DFT results

amorphous InGaZnO4 of low density (5.53 g/cm³), O atom (bonded to 1 In, 1 Ga and 1 Zn; 3.20 Å from the defect) at an O vacancy holding one H (charge +1; as H on metal; the missing O was bonded to 1 In, 1 Ga and 1 Zn; nearest metals Zn at 1.9 Å, In at 2.1 Å, Ga at 2.7 Å, Zn at 3.4 Å and Zn at 3.4 Å); LAK on r2SCAN geometries (remark: such values missed their lab check; a learned potential made the glass; includes a lasting rearrangement of the glass); C_Q(¹⁷O): 5.16 MHz